Calculated properties

Calculations on the reaction CH3CH2OH* → CH2CH2OH* + H* on Mo(110) precovered with 2.7 CH2CHCH2 per nm² (1.12 nm² cell) with harmonic transition-state theory on RPBE//rev-vdW-DF2 yield a log10(k_rev/s⁻¹) at 300 °C, per site at unit coverages of 5.5.